First-principles data

Task: estimate the r2SCAN result for mu-Nb6Ni7.
Answer: ΔHf -0.2 eV per atom

Task: estimate the r2SCAN result for the (11-20) surface of rhombohedral AuAg3In intermetallic (R3m) (thickness t = 8.9 Å).
Answer: surface energy γ 0.8 J/m^2

Q: What does r2SCAN+SOC give for the (100) surface of Sr2GaSbP (P21/m) (20.9 Å film)?
A: The theoretical energy band gap is 0.0 eV.

Q: What does LDA give for the trigonal ordered Rb0.5K0.5ZnP (11-20) surface (P-3m1) (thickness t = 4.0 Å) (remark: doubtful: it includes the strain energy of another functional's geometry)?
A: The surface energy γ is 0.7 J/m^2.

Q: What does rMS-RPBEl give for WPt3Cu2 (P4/mmm) (remark: doubtful: it includes the strain energy of another functional's geometry)?
A: The ΔHf is -0.2 eV per atom.

Task: estimate the PBEsol+DMFT result for the (010) surface of FeBi2HfO6 (P21/c) (9.0 Å film).
Answer: largest paramagnetic-state d-shell local moment at long times 3.865 μB and max. d-shell μ_inst 3.884 μB

Task: estimate the r2SCAN result for Pd7SnGe2 (I4/mmm).
Answer: theoretical energy band gap 0.0 eV

Q: What does r2SCAN+D3(BJ)-ATM+SOC give for tetragonal Zr2GaSb3 (zirconium gallium antimonide) (P-4m2)?
A: The DOS within ~0.4 eV of EF is 0.342 states/eV per atom.

Q: What does PBEsol give for orthorhombic Cu2GeS3 (copper germanium sulfide) (Imm2)?
A: The DOS within ~0.4 eV of EF is 0.140 states/eV per atom.

Q: What does MACE-MPA-0 (machine-learned potential) give for tetragonal RbNa2ReO4 (rubidium sodium rhenium oxide) (I-4)?
A: The Hill-averaged shear modulus GH is 15.93 GPa, the VRH-averaged elastic modulus E is 41.75 GPa, the C11 is 85.77 GPa, the C12 is 15.09 GPa, the C13 is 26.90 GPa and the C33 is 38.73 GPa.

Q: What does HSE06 give for trigonal BaBeAsH (P3m1)?
A: The bulk modulus K is 57 GPa.

Task: estimate the SevenNet-l3i5 (machine-learned potential) result for monoclinic LuHOS (P21/m).
Answer: Hill-averaged shear modulus GH 29.34 GPa, VRH-averaged elastic modulus E 76.89 GPa, Voigt-Reuss-Hill Poisson ratio ν_VRH 0.310, polycrystalline longitudinal elastic wave velocity vl 4.105 km/s, vt (polycrystal) 2.153 km/s and elastic Debye temperature θD 292.7 K

Task: estimate the HSE12s result for rhombohedral Zr2Ir3In2 intermetallic (R-3m).
Answer: DOS within ~0.4 eV of EF 0.236 states/eV per atom

Task: estimate the PET-OMat-S (machine-learned potential) result for orthorhombic Ca2Mn2CuNiAs4 (I212121).
Answer: average volume per atom 18 Å3/atom

Q: What does PBEsol give for the (11-20) surface of SrRuOsO6 (P312) (7.9 Å film) (remark: doubtful)?
A: The largest atomic spin magnetic moment is 0.563 μB.

Q: What does HISS give for Mg_{Ag} in tetragonal Au5Ag intermetallic (P4/mmm) (sublattice concentration 1/4)?
A: The DOS within ~0.4 eV of EF is 0.230 states/eV per atom.

Task: estimate the r2SCAN+rVV10 result for monoclinic VNiGe (vanadium nickel germanide) (P21/m).
Answer: average volume per atom 12 Å3/atom

Task: estimate the HSE12s result for the (10-10) surface of hexagonal CaPtSn intermetallic (P-62m) (thickness t = 6.4 Å).
Answer: DOS within ~0.2 eV of EF 0.365 states/eV per atom

Q: What does r2SCAN+D3(BJ)-ATM give for orthorhombic BeSnPAs (I212121)?
A: The theoretical max. energy gap near EF is 0.977 eV and the theoretical electronic gap between occupied and empty levels is 0.977 eV.

Q: What does PBEsol give for a sheet of NbW2Mo2S10?
A: The theoretical max. energy gap near EF is 1.529 eV and the theoretical electronic gap between occupied and empty levels is 0.000 eV.

Q: What does r2SCAN give for hexagonal LuAgSn intermetallic (P63mc)?
A: The ΔHf is -0.6 eV per atom.

Q: What does PET-OMat-S (machine-learned potential) give for triclinic ordered V6Mo0.5W0.5 (P-1)?
A: The Hill-averaged shear modulus GH is 24.53 GPa, the VRH-averaged elastic modulus E is 70.38 GPa, the highest phonon frequency at q = 0 for the cell used in the calculation is 253.5 cm-1, the energy of mixing ΔE_mix (reference states: V6Mo and V6W, both in space group C2/m) is 0.208 meV/atom, the Voigt-Reuss-Hill Poisson ratio ν_VRH is 0.434 and the polycrystalline longitudinal elastic wave velocity vl is 5.255 km/s.

Task: estimate the HSE06 result for monoclinic Ba2CaCdTi2Se8 (Pm) (remark: doubtful: it includes the strain energy of another functional's geometry).
Answer: energy of mixing ΔE_mix (reference states: BaCdTiSe4 and BaCaTiSe4, both in space group P21/m) 20.76 meV/atom

Q: What does LDA give for chalcopyrite zinc silicon phosphide (I-42d)?
A: The theoretical energy band gap is 1.2 eV.
When it is measured, the band gap is 2.13 eV (77 K, pseudodirect or indirect, weak, E perpendicular to c, possibly defect-related, absorption).